DFT results

compound & symmetry & system & functional & median free path (heat carriers) [nm] & median speed (heat carriers) [km/s] & median lifetime (heat carriers) [ps] \\
\hline
gallium aluminum nitride (GaAl$_2$N$_3$) & Cc, #9 & at 600 K & DFT (r2SCAN) & 140 & 5.4 & 24 \\